Relaxed structures from a DFT study of Sc on Al's site in YAl3N4 (Cm)

They can include metastable forms and reference structures, such as a clean host or a free molecule. Learned potentials proposed many of the starting structures, and made any amorphous part.

A periodic cell (Al26N36ScY9, charge +2), relaxed in r2SCAN with forces of up to 0.50 eV/Å left:
72
Lattice="0 -9.8123 0 9.1326 0 5.0285 -8.6343 -4.9061 5.0669" pbc="T T T"
N 0.143 -8.21 1.288
N 0.14 -1.61 1.29
N 0.12 -4.907 1.387
Al 1.861 -8.186 2.027
Al 1.859 -1.628 2.027
Al 1.842 -4.907 2.091
Al -1.323 -8.154 2.466
Al -1.362 -4.908 2.485
Al -1.323 -1.661 2.468
Al 4.449 -9.814 2.627
N -1.219 -9.813 3.386
N 4.58 -8.106 3.447
N 4.716 -4.908 3.407
N 4.577 -1.709 3.45
N -1.296 -6.548 3.523
N -1.298 -3.271 3.526
N 1.271 -8.198 3.845
N 1.267 -1.616 3.846
N -4.585 -9.811 3.93
N -4.586 -6.513 4.026
N 1.287 -4.906 3.969
N -4.591 -3.297 4.025
Al 0.399 -9.812 4.385
Al 6.196 -8.033 4.408
Al 0.414 -6.592 4.395
Al 6.339 -4.907 4.427
Al 0.412 -3.223 4.396
Al 6.196 -1.78 4.408
Al -5.47 -11.432 4.494
Al -5.469 -8.191 4.496
Al -5.562 -4.907 4.502
Y -2.677 -9.811 5.007
Y 3.099 -11.494 5.089
Y -8.608 -11.435 5.062
Y 8.754 -9.817 5.067
Y -8.607 -8.193 5.059
Y 3.103 -8.129 5.088
Y 3.252 -4.906 5.063
Y -2.69 -6.409 5.273
Y -2.697 -3.401 5.272
N 3.378 -9.811 6.35
N 0.308 -12.861 6.374
N -2.57 -11.477 6.373
N 6.086 -8.189 6.427
N -2.572 -8.147 6.374
N 0.306 -6.767 6.373
N 3.447 -6.516 6.443
N 3.446 -3.295 6.443
N 6.086 -1.625 6.428
N -5.834 -11.433 6.492
N 0.13 -9.812 6.465
N -5.834 -8.193 6.493
N -5.746 -4.908 6.507
N 6.076 -4.906 6.484
Al -0.81 -11.4 7.081
Al 5.091 -9.812 7.076
Al -0.812 -8.225 7.082
Sc -0.215 -4.907 7.125
Al 5.146 -6.524 7.161
N -2.31 -4.912 7.156
Al 5.144 -3.288 7.162
Al 1.984 -12.986 7.525
Al -4.107 -11.414 7.478
Al 1.918 -9.811 7.496
Al -4.107 -8.212 7.478
Al 1.982 -6.637 7.521
N 2.051 -11.409 8.508
N 2.053 -8.213 8.507
N 1.753 -4.907 8.468
N -1.786 -4.908 8.614
N -1.399 -11.443 8.949
N -1.4 -8.183 8.95

A periodic cell (Al26N36ScY9, charge -2), relaxed in r2SCAN with forces of up to 0.17 eV/Å left:
72
Lattice="0 -9.8123 0 9.1326 0 5.0285 -8.6343 -4.9061 5.0669" pbc="T T T"
N 0.129 -8.197 1.286
N 0.181 -4.906 1.312
N 0.124 -1.618 1.285
Al 1.808 -8.18 2.07
Al 1.89 -4.905 2.056
Al 1.806 -1.631 2.07
Al -1.36 -8.196 2.401
Al -1.331 -4.909 2.407
Al -1.361 -1.617 2.401
Al 4.457 -9.815 2.521
N -1.24 -6.576 3.296
N -1.242 -3.239 3.301
N -1.242 -9.812 3.41
N 4.728 -4.91 3.384
N 4.615 -8.145 3.5
N 4.612 -1.672 3.5
N 1.217 -8.158 3.905
N 1.372 -4.902 3.899
N 1.215 -1.648 3.902
N -4.603 -9.814 3.979
N -4.599 -6.526 3.988
N -4.602 -3.289 3.986
N 7.077 -9.814 4.098
Al 0.372 -9.81 4.417
Al 0.314 -6.436 4.449
Al 6.32 -4.908 4.44
Al -5.469 -11.459 4.512
Al -5.47 -8.168 4.512
Al 6.251 -8.188 4.5
Al -5.499 -4.908 4.514
Al 0.314 -3.374 4.451
Al 6.249 -1.628 4.501
Y 3.267 -4.909 5.034
Y 3.085 -11.479 5.072
Y -2.684 -9.815 5.065
Y 3.09 -8.154 5.072
Y -2.615 -6.462 5.058
Y -2.617 -3.353 5.055
N -2.543 -11.485 6.394
N 3.341 -9.816 6.383
N -2.547 -8.145 6.394
N 3.404 -6.53 6.403
N 3.407 -3.288 6.403
N 0.284 -12.87 6.507
N -5.805 -11.463 6.508
N 0.108 -9.813 6.533
N -5.806 -8.163 6.509
N 5.992 -8.181 6.519
N 0.278 -6.755 6.506
N -5.891 -4.906 6.548
N -2.782 -4.909 6.502
N 6.029 -4.908 6.463
N 5.995 -1.633 6.519
Sc -0.713 -4.903 6.979
Al -0.834 -11.43 7.138
Al 5.049 -9.814 7.122
Al -0.836 -8.196 7.138
Al 5.098 -6.542 7.148
Al 5.1 -3.273 7.146
Al -4.041 -11.476 7.503
Al 1.895 -9.815 7.529
Al -4.044 -8.154 7.503
Al 1.938 -6.584 7.518
Al 1.943 -3.234 7.519
N 2.063 -11.431 8.525
N 2.062 -8.198 8.522
N 2.014 -4.91 8.463
N -1.447 -11.459 9.013
N -1.448 -8.167 9.013
Y 0.451 -4.906 10.025
Y 0.504 -11.45 10.071
Y 0.501 -8.174 10.07

A periodic cell (Al26N36ScY9, charge -1, atomic moments summing to 0.5 μB), relaxed in r2SCAN with forces of up to 0.18 eV/Å left:
72
Lattice="0 -9.8123 0 9.1326 0 5.0285 -8.6343 -4.9061 5.0669" pbc="T T T"
N 0.138 -8.172 1.318
N 0.172 -4.907 1.325
N 0.135 -1.644 1.318
Al 1.834 -8.175 2.071
Al 1.875 -4.906 2.073
Al 1.832 -1.638 2.07
Al -1.347 -8.183 2.429
Al -1.316 -4.909 2.437
Al -1.348 -1.631 2.429
Al 4.492 -9.815 2.495
N -1.22 -9.813 3.419
N -1.214 -6.564 3.371
N 4.723 -4.91 3.404
N -1.216 -3.253 3.373
N 4.658 -8.162 3.474
N 4.655 -1.656 3.475
N 1.268 -8.179 3.911
N 1.323 -4.905 3.93
N 1.266 -1.631 3.909
N -4.611 -9.813 3.979
N -4.621 -6.529 3.98
N -4.621 -3.285 3.98
N 7.134 -9.814 4.095
Al 0.395 -9.812 4.432
Al 0.376 -6.523 4.448
Al 6.324 -4.908 4.447
Al 0.375 -3.29 4.448
Al -5.488 -11.452 4.504
Al -5.489 -8.175 4.504
Al 6.283 -8.183 4.496
Al -5.52 -4.908 4.491
Al 6.281 -1.633 4.497
Y 3.242 -4.908 5.033
Y 3.147 -11.467 5.064
Y -2.687 -9.817 5.055
Y 3.15 -8.166 5.064
Y -2.661 -6.494 5.054
Y -2.662 -3.321 5.053
N -2.551 -11.474 6.392
N 3.356 -9.816 6.391
N -2.554 -8.157 6.391
N 3.399 -6.532 6.394
N 3.401 -3.286 6.395
N 0.25 -12.89 6.459
N -5.805 -11.455 6.518
N 0.112 -9.813 6.517
N -5.805 -8.172 6.519
N 6.011 -8.173 6.525
N 0.247 -6.738 6.458
N -5.876 -4.907 6.523
N -2.724 -4.909 6.472
N 6.043 -4.908 6.487
N 6.013 -1.641 6.524
Al -0.837 -11.424 7.124
Al 5.061 -9.814 7.131
Al -0.838 -8.203 7.123
Al 5.09 -6.538 7.141
Sc -0.731 -4.906 7.059
Al 5.092 -3.277 7.141
Al -4.038 -11.466 7.508
Al 1.89 -9.815 7.514
Al -4.039 -8.164 7.508
Al 1.922 -6.587 7.494
Al 1.925 -3.232 7.495
N 1.971 -4.91 8.442
N 2.043 -11.437 8.508
N 2.042 -8.194 8.507
N -1.436 -11.456 9.003
N -1.438 -8.171 9.003
Y 0.503 -11.448 10.075
Y 0.502 -8.18 10.074
Y 0.491 -4.907 10.089

A periodic cell (Al26N36ScY9, charge +1, atomic moments summing to 0.7 μB), relaxed in r2SCAN with forces of up to 0.28 eV/Å left:
72
Lattice="0 -9.8123 0 9.1326 0 5.0285 -8.6343 -4.9061 5.0669" pbc="T T T"
N 0.135 -8.229 1.255
N 0.131 -1.586 1.254
N 0.132 -4.907 1.384
Al 1.846 -8.191 2.021
Al 1.843 -1.622 2.02
Al 1.853 -4.906 2.085
Al -1.325 -8.177 2.44
Al -1.325 -1.635 2.44
Al -1.355 -4.907 2.479
Al 4.43 -9.813 2.653
N -1.227 -9.813 3.393
N 4.72 -4.908 3.401
N 4.555 -8.096 3.478
N -1.293 -6.572 3.472
N -1.291 -3.243 3.471
N 4.552 -1.718 3.479
N 1.248 -8.191 3.836
N 1.247 -1.618 3.835
N -4.58 -9.812 3.943
N -4.564 -6.512 4.032
N 1.307 -4.905 3.961
N -4.567 -3.301 4.032
Al 0.389 -9.811 4.382
Al 6.182 -8.051 4.432
Al 0.39 -6.57 4.406
Al 6.34 -4.907 4.429
Al 0.391 -3.242 4.404
Al 6.181 -1.763 4.432
Al -5.458 -11.442 4.499
Al -5.458 -8.182 4.5
Al -5.545 -4.908 4.493
Y -2.671 -9.812 5.028
Y 8.81 -9.813 4.957
Y 3.063 -11.496 5.101
Y -8.605 -11.428 5.061
Y -8.605 -8.199 5.06
Y 3.066 -8.13 5.099
Y 3.258 -4.908 5.07
Y -2.642 -3.434 5.25
Y -2.64 -6.376 5.254
N 0.341 -12.816 6.39
N -2.558 -11.492 6.379
N 3.374 -9.813 6.358
N 6.072 -8.191 6.44
N -2.559 -8.134 6.38
N 0.342 -6.812 6.391
N 3.454 -6.52 6.445
N 3.452 -3.293 6.445
N 6.069 -1.625 6.441
N -5.828 -11.44 6.494
N 0.13 -9.813 6.481
N -5.829 -8.186 6.494
N -5.755 -4.908 6.514
N 6.073 -4.906 6.481
Sc -0.342 -4.906 6.967
Al -0.808 -11.403 7.092
Al 5.086 -9.813 7.086
Al -0.808 -8.222 7.093
Al 5.15 -6.531 7.167
N -2.356 -4.912 7.213
Al 5.148 -3.281 7.168
Al 1.976 -13.006 7.524
Al -4.094 -11.426 7.48
Al 1.921 -9.813 7.513
Al -4.094 -8.201 7.48
Al 1.976 -6.62 7.523
N 2.064 -11.419 8.517
N 2.065 -8.208 8.516
N 1.841 -4.908 8.473
N -1.814 -4.907 8.684
N -1.405 -11.452 8.966
N -1.407 -8.174 8.968

A periodic cell (Al53N72ScY18), relaxed in r2SCAN with forces of up to 0.20 eV/Å left:
144
Lattice="-6.4205 -3.2708 -10.0826 -5.9223 -11.4476 0.0128 -11.8446 6.5415 0.0256" pbc="T T T"
Y -18.27 -3.261 -10.051
Y -6.426 -3.276 -10.079
Y -12.337 -1.642 -10.066
Y -18.265 0.002 -10.056
N -12.192 -13.083 -8.726
N -15.349 -9.978 -8.688
N -12.168 -9.824 -8.739
N -18.135 -8.173 -8.704
N -12.17 -6.54 -8.735
N -15.346 -6.375 -8.685
N -18.104 -4.903 -8.711
N -12.192 -3.28 -8.722
N -18.113 -1.627 -8.704
N -12.186 -0.001 -8.723
N -18.115 1.633 -8.706
N -21.372 -8.176 -8.572
N -9.516 -8.182 -8.609
N -21.357 -4.913 -8.578
N -9.519 -4.916 -8.61
N -15.438 -3.23 -8.6
N -9.521 -1.675 -8.62
N -15.44 0.013 -8.593
Al -10.476 -9.818 -7.992
Al -22.333 -6.542 -7.958
Al -10.478 -6.547 -7.991
Al -16.39 -4.858 -7.99
Al -10.486 -3.289 -7.985
Al -16.406 -1.616 -7.969
Al -10.471 -0.046 -8.005
Al -16.411 1.638 -7.965
Sc -16.266 -8.176 -7.911
Al -13.65 -9.865 -7.642
Al -19.608 -8.175 -7.582
Al -13.651 -6.492 -7.637
Al -19.585 -4.912 -7.595
Al -7.754 -4.914 -7.626
Al -13.674 -3.258 -7.614
Al -7.754 -1.653 -7.632
Al -19.597 -1.637 -7.597
Al -13.666 0.007 -7.607
N -13.645 -8.181 -6.687
N -13.548 -11.47 -6.629
N -19.467 -6.538 -6.597
N -7.637 -6.545 -6.636
N -13.548 -4.889 -6.62
N -19.474 -3.273 -6.615
N -7.629 -3.28 -6.645
N -13.548 -1.63 -6.626
N -13.549 1.635 -6.611
N -11.081 -9.805 -6.129
N -11.081 -6.551 -6.126
N -16.974 -4.906 -6.107
N -11.049 -3.274 -6.114
N -16.975 -1.631 -6.1
N -5.129 -1.637 -6.128
N -11.053 0.001 -6.12
N -16.98 1.634 -6.099
N -17.001 -8.178 -5.919
Al -11.943 -11.455 -5.602
Al -11.98 -8.178 -5.639
Al -6.023 -6.542 -5.61
Al -11.943 -4.901 -5.595
Al -17.861 -3.27 -5.588
Al -6.02 -3.272 -5.616
Al -11.938 -1.636 -5.599
Al -17.871 -6.532 -5.531
Al -11.952 1.626 -5.544
Y -9.148 -9.813 -5.047
Y -9.15 -6.549 -5.039
Y -15.051 -4.907 -5.014
Y -9.121 -3.27 -5.03
Y -15.047 -1.637 -5.014
Y -9.127 0.002 -5.034
Y -15.057 1.629 -5.008
Y -15.053 4.898 -5.008
Y -15.024 -8.172 -4.934
N -8.991 -11.443 -3.686
N -8.995 -8.186 -3.702
N -8.986 -4.913 -3.688
N -14.908 -3.272 -3.664
N -8.992 -1.631 -3.691
N -14.915 -0.006 -3.662
N -8.988 1.611 -3.651
N -14.911 3.265 -3.661
N -12.267 -8.177 -3.583
N -14.908 -6.513 -3.635
N -6.318 -6.547 -3.574
N -12.235 -4.902 -3.556
N -18.158 -3.277 -3.552
N -6.319 -3.271 -3.578
N -12.242 -1.636 -3.556
N -6.314 0.003 -3.583
N -18.176 -6.528 -3.508
N -12.254 1.617 -3.52
Al -7.282 -8.191 -2.967
Al -7.281 -4.911 -2.951
Al -7.279 -1.626 -2.961
Al -13.198 -6.527 -2.916
Al -19.135 -4.902 -2.911
Al -13.203 -3.27 -2.926
Al -13.214 -0.009 -2.916
Al -7.278 1.628 -2.932
Al -13.21 3.267 -2.915
Al -10.481 -8.186 -2.596
Al -10.464 -4.908 -2.575
Al -16.392 -3.274 -2.556
Al -4.553 -3.274 -2.584
Al -10.472 -1.632 -2.577
Al -16.398 -0.007 -2.556
Al -4.551 -0.003 -2.593
Al -10.48 1.627 -2.556
Al -16.401 -6.533 -2.542
N -10.36 -9.814 -1.599
N -10.351 -6.555 -1.606
N -16.269 -4.901 -1.557
N -4.433 -4.91 -1.598
N -10.343 -3.269 -1.598
N -16.271 -1.641 -1.569
N -4.427 -1.636 -1.602
N -10.352 -0.006 -1.575
N -10.348 3.271 -1.582
N -7.843 -8.206 -1.119
N -7.855 -4.909 -1.085
N -13.767 -3.27 -1.056
N -7.835 -1.608 -1.112
N -13.778 -0.005 -1.052
N -1.931 -0.006 -1.087
N -7.842 1.645 -1.067
N -13.777 3.265 -1.052
N -13.763 -6.537 -1.048
Al -8.74 -9.823 -0.576
Al -8.724 -6.581 -0.597
Al -2.819 -4.91 -0.568
Al -8.719 -3.235 -0.592
Al -2.815 -1.64 -0.572
Al -8.732 0.01 -0.563
Al -8.733 3.277 -0.553
Al -14.653 -4.902 -0.532
Al -14.66 -1.639 -0.538
Y -5.934 -8.185 0.001
Y -11.832 -6.539 0.026
Y -5.932 -4.909 0.011
Y -11.836 -3.267 0.021
Y -5.928 -1.637 0.004

A periodic cell (Al53N72ScY18, charge +2), relaxed in r2SCAN with forces of up to 0.19 eV/Å left:
144
Lattice="-6.4205 -3.2708 -10.0826 -5.9223 -11.4476 0.0128 -11.8446 6.5415 0.0256" pbc="T T T"
Y -18.206 -9.674 -9.814
Y -18.191 -6.671 -9.795
N -12.191 -13.091 -8.73
N -15.298 -10.049 -8.728
N -12.181 -9.808 -8.734
N -12.172 -6.534 -8.724
N -15.294 -6.302 -8.72
N -18.119 -4.937 -8.68
N -12.205 -3.245 -8.738
N -18.138 -1.662 -8.714
N -12.204 0.037 -8.716
N -18.117 1.627 -8.714
N -21.324 -8.176 -8.563
N -9.527 -8.176 -8.612
N -21.383 -4.884 -8.578
N -9.527 -4.924 -8.621
N -15.448 -3.216 -8.613
N -9.524 -1.693 -8.635
N -15.466 -0.007 -8.613
Al -10.497 -9.787 -7.993
Sc -15.772 -8.177 -7.976
Al -10.48 -6.55 -7.988
Al -16.363 -4.825 -7.986
Al -10.492 -3.297 -7.994
Al -16.434 -1.627 -7.972
Al -10.449 -0.082 -8.017
Al -16.423 1.613 -7.958
N -17.864 -8.177 -7.947
Al -22.343 -6.517 -7.947
Al -13.601 -9.935 -7.605
Al -13.593 -6.414 -7.595
Al -19.666 -4.858 -7.602
Al -7.764 -4.922 -7.63
Al -13.679 -3.238 -7.621
Al -7.761 -1.681 -7.637
Al -19.618 -1.632 -7.601
Al -13.742 -0.034 -7.623
Al -19.739 -8.175 -7.418
N -13.862 -8.174 -6.667
N -13.577 -11.513 -6.611
N -19.6 -6.471 -6.59
N -7.675 -6.549 -6.623
N -13.563 -4.84 -6.587
N -19.503 -3.259 -6.596
N -7.656 -3.293 -6.644
N -13.555 -1.628 -6.62
N -13.685 1.572 -6.6
N -17.327 -8.175 -6.465
N -11.057 -0.015 -6.151
N -11.173 -9.785 -6.13
N -11.164 -6.565 -6.118
N -16.961 -4.886 -6.121
N -11.046 -3.283 -6.114
N -16.98 -1.626 -6.1
N -5.165 -1.639 -6.136
N -17.019 1.626 -6.112
Al -11.976 -11.466 -5.588
Al -12.056 -8.172 -5.558
Al -6.054 -6.551 -5.608
Al -17.988 -6.402 -5.629
Al -11.954 -4.884 -5.558
Al -6.05 -3.282 -5.627
Al -17.878 -3.246 -5.585
Al -11.94 -1.661 -5.598
Al -12.071 1.504 -5.639
Y -9.211 -9.785 -5.048
Y -15.405 -8.154 -4.959
Y -9.209 -6.527 -5.029
Y -15.042 -4.902 -4.963
Y -9.127 -3.29 -5.006
Y -15.048 -1.663 -4.997
Y -3.29 -1.622 -4.985
Y -9.147 -0.011 -5.016
Y -15.148 1.604 -4.957
N -8.981 -11.404 -3.688
N -9.006 -8.158 -3.689
N -14.869 -6.587 -3.658
N -9.003 -1.648 -3.666
N -8.984 1.685 -3.732
N -14.896 3.263 -3.659
N -18.113 -6.55 -3.609
N -6.306 -6.549 -3.563
N -9.022 -4.923 -3.63
N -18.13 -3.275 -3.556
N -14.86 -3.279 -3.609
N -6.321 -3.28 -3.581
N -14.891 -0.034 -3.645
N -6.322 0.01 -3.592
N -12.194 1.648 -3.62
N -12.226 -8.174 -3.546
N -12.226 -4.909 -3.52
N -12.22 -1.641 -3.55
Al -7.279 -8.19 -2.98
Al -7.271 -1.625 -2.966
Al -7.28 1.662 -2.967
Al -13.188 3.265 -2.953
Al -13.16 -6.555 -2.885
Al -19.119 -4.883 -2.938
Al -7.289 -4.921 -2.939
Al -13.154 -3.273 -2.857
Al -13.186 -0.021 -2.925
Al -4.548 -3.28 -2.577
Al -4.546 0.008 -2.585
Al -10.435 1.636 -2.557
Al -10.477 -8.174 -2.547
Al -16.358 -6.525 -2.534
Al -10.492 -4.908 -2.503
Al -16.371 -3.269 -2.543
Al -10.484 -1.642 -2.548
Al -16.379 -0.025 -2.535
N -10.345 -9.822 -1.59
N -16.214 -4.909 -1.557
N -4.419 -4.916 -1.599
N -4.418 -1.637 -1.617
N -10.336 0.017 -1.598
N -10.322 3.285 -1.593
N -10.414 -6.56 -1.479
N -10.412 -3.255 -1.477
N -16.234 -1.656 -1.544
N -7.826 -8.225 -1.138
N -7.87 -4.907 -1.059
N -7.819 -1.592 -1.126
N -13.746 0.002 -1.058
N -1.903 -0.024 -1.112
N -7.846 1.654 -1.104
N -13.744 3.262 -1.08
N -13.666 -6.532 -0.984
N -13.652 -3.275 -0.954
Al -8.723 -9.843 -0.587
Al -8.708 -6.617 -0.613
Al -8.706 -3.198 -0.609
Al -2.8 -1.651 -0.589
Al -8.716 0.025 -0.581
Al -14.644 1.632 -0.551
Al -8.703 3.29 -0.55
Al -14.608 -4.901 -0.527
Al -14.62 -1.642 -0.519
Y -5.925 -8.183 0
Y -17.753 -4.915 0.029
Y -5.924 -4.899 0.009
Y -5.911 -1.621 0
Y -11.823 -0.036 0.018
Y -5.922 1.67 -0.014
Y -11.825 3.256 0.024

A periodic cell (Al26N36ScY9, charge +2), relaxed in HSE06 with forces of up to 0.16 eV/Å left:
72
Lattice="0 -9.8123 0 9.1326 0 5.0285 -8.6343 -4.9061 5.0669" pbc="T T T"
N 0.139 -8.208 1.288
N 0.138 -1.608 1.288
N 0.113 -4.907 1.381
Al 1.86 -8.182 2.028
Al 1.86 -1.631 2.028
Al 1.836 -4.906 2.086
Al -1.322 -8.155 2.472
Al -1.363 -4.91 2.489
Al -1.321 -1.665 2.473
Al 4.461 -9.816 2.615
N -1.221 -9.816 3.391
N 4.578 -8.11 3.447
N 4.714 -4.909 3.413
N 4.576 -1.709 3.449
N -1.3 -6.549 3.532
N -1.301 -3.274 3.534
N 1.274 -8.197 3.848
N 1.272 -1.613 3.848
N -4.576 -9.811 3.935
N -4.586 -6.51 4.033
N 1.295 -4.905 3.968
N -4.589 -3.3 4.03
Al 0.399 -9.811 4.387
Al 6.196 -8.041 4.404
Al 0.414 -6.59 4.394
Al 6.341 -4.906 4.426
Al 0.414 -3.222 4.394
Al 6.196 -1.772 4.404
Al -5.469 -11.431 4.494
Al -5.468 -8.192 4.495
Al -5.57 -4.906 4.498
Y -2.67 -9.812 5.015
Y 3.105 -11.488 5.083
Y -8.607 -11.435 5.063
Y 8.751 -9.814 5.073
Y -8.607 -8.191 5.061
Y 3.108 -8.135 5.082
Y 3.248 -4.906 5.068
Y -2.691 -6.41 5.272
Y -2.697 -3.4 5.27
N 3.382 -9.812 6.347
N 0.302 -12.874 6.375
N -2.569 -11.478 6.369
N 6.089 -8.187 6.426
N -2.57 -8.146 6.369
N 0.299 -6.75 6.375
N 3.44 -6.52 6.439
N 3.441 -3.29 6.437
N 6.09 -1.626 6.427
N -5.832 -11.431 6.493
N 0.13 -9.811 6.472
N -5.832 -8.194 6.492
N -5.748 -4.907 6.504
N 6.07 -4.906 6.488
Al -0.807 -11.401 7.083
Al 5.096 -9.812 7.077
Al -0.808 -8.222 7.083
N -2.303 -4.91 7.13
Sc -0.223 -4.905 7.114
Al 5.139 -6.526 7.163
Al 5.139 -3.285 7.162
Al 1.984 -12.991 7.527
Al -4.103 -11.414 7.478
Al 1.926 -9.814 7.499
Al -4.104 -8.215 7.477
Al 1.982 -6.637 7.527
N 2.05 -11.414 8.511
N 2.051 -8.214 8.51
N 1.724 -4.908 8.471
N -1.776 -4.907 8.598
N -1.397 -11.447 8.953
N -1.397 -8.177 8.953

A periodic cell (Al26N36ScY9), relaxed in HSE06 with forces of up to 0.13 eV/Å left:
72
Lattice="0 -9.8123 0 9.1326 0 5.0285 -8.6343 -4.9061 5.0669" pbc="T T T"
Y 0.025 -9.819 0.067
N 0.15 -4.907 1.336
N 0.145 -8.15 1.352
N 0.145 -1.669 1.354
Al 1.86 -8.169 2.077
Al 1.857 -4.907 2.082
Al 1.86 -1.644 2.077
Al -1.338 -8.17 2.459
Al -1.319 -4.91 2.461
Al -1.338 -1.649 2.459
N -1.21 -9.816 3.432
N 4.708 -8.181 3.438
N 4.714 -4.909 3.432
N 4.708 -1.636 3.439
N -1.216 -6.544 3.455
N -1.216 -3.275 3.455
N 1.309 -8.191 3.925
N 1.308 -1.62 3.925
N -4.618 -9.811 3.98
N -4.66 -6.532 3.964
N 1.288 -4.905 3.951
N -4.661 -3.281 3.964
N 7.184 -9.811 4.104
Al 0.412 -9.812 4.443
Al 0.415 -6.573 4.449
Al 0.415 -3.24 4.449
Al -5.518 -11.44 4.489
Al -5.52 -8.183 4.49
Al 6.31 -8.172 4.504
Al -5.554 -4.907 4.46
Al 6.326 -4.906 4.454
Al 6.312 -1.641 4.504
Y 3.21 -8.18 5.04
Y -2.73 -6.544 5.043
Y 3.213 -4.909 5.036
Y -2.731 -3.269 5.042
Y 3.209 -1.636 5.041
Y -2.69 -9.814 5.053
N 0.198 -12.943 6.441
N -2.558 -11.455 6.389
N 3.362 -9.814 6.383
N -2.559 -8.172 6.389
N 0.198 -6.683 6.441
N 3.377 -6.542 6.373
N -2.59 -4.906 6.387
N 3.379 -3.275 6.372
N -5.805 -11.447 6.525
N 0.111 -9.812 6.503
N -5.805 -8.179 6.526
N 6.019 -8.163 6.531
N -5.843 -4.906 6.5
N 6.04 -4.907 6.508
N 6.019 -1.65 6.53
Al -0.841 -11.421 7.116
Al 5.063 -9.813 7.138
Al -0.841 -8.204 7.116
Al 5.067 -6.536 7.127
Al 5.067 -3.278 7.128
Sc -0.733 -4.906 7.188
Al -4.03 -11.451 7.514
Al 1.884 -9.816 7.494
Al -4.03 -8.178 7.514
Al 1.905 -6.587 7.479
Al -4.057 -4.909 7.512
Al 1.906 -3.231 7.478
N 1.913 -4.908 8.438
N 2.011 -11.437 8.494
N 2.01 -8.193 8.493
N -1.423 -11.451 9.004
N -1.424 -8.172 9.003
Y 0.502 -11.445 10.085
Y 0.502 -8.18 10.084

A periodic cell (Al26N36ScY9, charge +1, net moment 1 μB), relaxed in HSE06 with forces of up to 0.17 eV/Å left:
72
Lattice="0 -9.8123 0 9.1326 0 5.0285 -8.6343 -4.9061 5.0669" pbc="T T T"
Y 0.002 -3.234 0.041
Y 0.024 -9.85 0.125
N 0.144 -8.159 1.345
N 0.146 -4.893 1.326
N 0.217 -1.667 1.542
Al 2.026 -1.646 2.011
Al 1.872 -8.164 2.066
Al 1.867 -4.913 2.068
Al -1.362 -8.16 2.447
Al -1.344 -4.921 2.446
Al -1.389 -1.649 2.52
N -1.25 -9.795 3.442
N 4.717 -8.179 3.439
N -1.215 -6.545 3.443
N 4.723 -4.917 3.431
N -1.261 -3.298 3.463
N 4.654 -1.639 3.471
N 1.199 -1.624 3.796
N 1.316 -8.193 3.912
N 1.296 -4.907 3.932
N -4.676 -3.281 3.943
N -4.634 -9.815 3.957
N -4.659 -6.533 3.963
N 7.194 -9.827 4.131
Al 0.354 -9.743 4.443
Al 0.416 -6.572 4.439
Al -5.552 -4.905 4.437
Al 0.361 -3.311 4.434
Al -5.527 -11.442 4.473
Al -5.518 -8.189 4.465
Al 6.318 -8.172 4.505
Al 6.336 -4.913 4.452
Al 6.288 -1.644 4.518
Y 3.1 -11.454 5.03
Y 3.22 -8.175 5.042
Y -2.72 -6.54 5.048
Y 3.224 -4.916 5.035
Y -2.729 -9.805 5.069
Y -2.768 -3.29 5.061
N 0.226 -12.938 6.403
N -2.552 -11.459 6.38
N 3.355 -9.836 6.361
N -2.547 -8.163 6.404
N 0.201 -6.679 6.431
N 3.365 -6.542 6.385
N -2.566 -4.919 6.412
N 3.38 -3.259 6.351
N -5.803 -11.448 6.515
N 0.122 -9.809 6.474
N -5.768 -8.194 6.505
N 6.008 -8.162 6.521
N -5.807 -4.896 6.482
N 6.032 -4.913 6.494
N 6.039 -1.654 6.538
Al -0.833 -11.42 7.097
Al 5.059 -9.819 7.125
Al -0.831 -8.196 7.124
Al 5.061 -6.536 7.127
Al 5.068 -3.279 7.117
Sc -0.71 -4.906 7.206
Al -4.018 -11.454 7.515
Al 1.884 -9.812 7.496
Al -4.008 -8.188 7.53
Al 1.889 -6.588 7.481
Al -4.029 -4.904 7.531
Al 1.915 -3.235 7.48
N 2.001 -11.438 8.481
N 1.981 -8.194 8.512
N 1.883 -4.907 8.458
N -1.411 -11.457 8.988
N -1.412 -8.166 9.021
Y 0.505 -11.443 10.075

A periodic cell (Al26N36ScY9, charge -2), relaxed in HSE06:
72
Lattice="0 -9.8123 0 9.1326 0 5.0285 -8.6343 -4.9061 5.0669" pbc="T T T"
N 0.13 -8.196 1.283
N 0.178 -4.906 1.312
N 0.125 -1.618 1.283
Al 1.808 -8.18 2.075
Al 1.891 -4.905 2.057
Al 1.806 -1.631 2.074
Al -1.358 -8.199 2.399
Al -1.332 -4.91 2.413
Al -1.359 -1.617 2.4
Al 4.462 -9.816 2.517
N -1.246 -6.581 3.299
N -1.249 -3.237 3.304
N -1.246 -9.814 3.416
N 4.726 -4.91 3.388
N 4.615 -8.147 3.502
N 4.612 -1.673 3.502
N 1.22 -8.158 3.91
N 1.378 -4.902 3.9
N 1.217 -1.648 3.908
N -4.599 -9.813 3.982
N -4.598 -6.526 3.986
N -4.601 -3.288 3.985
N 7.091 -9.813 4.082
Al 0.372 -9.81 4.413
Al 6.321 -4.906 4.439
Al -5.472 -11.457 4.513
Al -5.472 -8.168 4.512
Al 6.256 -8.191 4.497
Al 0.309 -6.43 4.452
Al -5.499 -4.908 4.515
Al 0.307 -3.381 4.455
Al 6.254 -1.622 4.497
Y 3.27 -4.909 5.036
Y -2.622 -3.357 5.05
Y 3.089 -11.476 5.068
Y -2.683 -9.815 5.07
Y 3.094 -8.155 5.068
Y -2.618 -6.459 5.052
N -2.542 -11.488 6.386
N 3.338 -9.816 6.377
N -2.544 -8.142 6.385
N 3.398 -6.533 6.396
N 3.402 -3.285 6.397
N 0.274 -12.889 6.522
N -5.802 -11.463 6.511
N 0.108 -9.813 6.534
N -5.803 -8.163 6.51
N 5.992 -8.183 6.517
N 0.269 -6.736 6.52
N -2.78 -4.909 6.493
N 6.025 -4.907 6.463
N 5.995 -1.631 6.516
N -5.892 -4.906 6.551
Sc -0.726 -4.904 6.966
Al -0.831 -11.43 7.138
Al 5.048 -9.813 7.121
Al -0.832 -8.196 7.137
Al 5.095 -6.545 7.142
Al 5.096 -3.269 7.141
Al -4.034 -11.477 7.504
Al 1.899 -9.816 7.529
Al -4.036 -8.154 7.504
Al 1.939 -6.583 7.521
Al 1.944 -3.237 7.523
N 2.059 -11.433 8.529
N 2.058 -8.199 8.527
N 2.01 -4.911 8.471
N -1.44 -11.457 9.015
N -1.441 -8.167 9.014
Y 0.455 -4.906 10.029
Y 0.504 -11.451 10.075
Y 0.502 -8.175 10.074
